Simulation summary

an isolated Zn adatom on monolayer-CH$_{3}$-covered Si(111), one CH$_{3}$ bonded to each top Si atom was studied in rev-vdW-DF2 (remark: the same calculation in r2SCAN+rVV10 missed its lab check on metal adatoms), where its adsorption energy from the free atom, in one structure with a surface group's bond to H opened equals 0.573 eV.